First-principles data

Formula, Functional, Remark, Shortest Br–W bond length between adsorbate and surface [Å], Longest Br-B bond length in the adsorbate [Å]
BBr3/W(110), rev-vdW-DF2, "some starts fell apart, so it may be short-lived", 2.76, 1.94